Calculated properties

WC gives cesium rubidium gold bromide (Cs₃Rb₃Au₂Br₄) (C2/m) (remark: doubtful: it includes the strain energy of another functional's geometry) an energy of mixing ΔE_mix (reference states: Rb₃AuBr₂ and Cs₃AuBr₂, both in space group Immm) of 3.039 meV/atom.
WC predicts that cesium rubidium gold bromide (Cs₅RbAu₂Br₄) (C2) (remark: doubtful: it includes the strain energy of another functional's geometry) has an energy of mixing ΔE_mix (reference states: Rb₃AuBr₂ and Cs₃AuBr₂, both in space group Immm) of 1.221 meV/atom.